We ran r²SCAN on Ba2SrTi3O9 (Amm2) (-2.25% strain applied along the [100] axis) and found that its longest Sr bond length in the first coordination shell is 3.044 Å and its ⟨ε⊥⟩ is 0.975 %. We ran GGA-PBE on ordered Ba0.5Sr0.5TiO3 (Cm) (biaxial ε∥ = -1.5%, (001) plane) and found that its longest Sr bond length in the first coordination shell is 2.941 Å and its perpendicular strain ε⊥ along the (001) normal is 2.750 %. When ordered Ba0.5Sr0.5RuO3 (Amm2) (+2.4% strain applied along the [100] axis) is calculated with GGA-PBEsol, the longest Sr bond length in the first coordination shell is 2.614 Å and the ⟨ε⊥⟩ is -0.773 %. We ran LDA on BaSrHf2O6 (Amm2) and found that its longest Sr bond length in the first coordination shell is 2.908 Å. When SrNiOTe (Cmcm) (at 4 gigapascals) is calculated with GGA-PBEsol, the longest Sr bond length in the first coordination shell is 2.507 Å and the relative volume change is -6.918 %.